{"formula": "non-crystalline InGaZnO4 formed by cooling at 270 kelvin per picosecond", "case": "Zn atom (neighbours O at 1.86, 1.87 and 1.89 Å; nearest metal Ga at 2.75 Å; 2.62 Å from the defect) at an O vacancy (charge +2; the missing O was bonded to 1 In and 2 Zn; nearest metals Zn at 2.6 Å, Zn at 2.7 Å, In at 3.1 Å, Zn at 3.5 Å and Ga at 3.6 Å)", "xc": "LAK ΔSCF on r2SCAN geometries", "remark": "not checked against measurements; a learned potential made the glass; includes a lasting rearrangement of the glass; without the cell's charged background, about 0.2 eV higher per unit of positive charge", "core-electron binding energy shift ΔCEBE of Zn 2p from the Zn mean in the defect-free film [eV]": 0.58}